DFT results

Calculations on the reaction H* + H* → H2(g) (recombinative desorption) at the two atoms of one dimer (Si-H and Si-H) on Si(001)-(2×1)-H surface with the in-plane lattice strained −3.0% from its unstrained value (in-plane supercell area 2.22 nm²) with transition-state theory on RPBE//r2SCAN+rVV10 (remark: r2SCAN+rVV10 missed its lab check on barriers) yield a log k (base 10, s⁻¹), 400 °C of -5.0, a log k (base 10, s⁻¹), 600 °C of -0.8, a log k (base 10, s⁻¹), 800 °C of 1.9 and a log k (base 10, s⁻¹), 1000 °C of 3.7.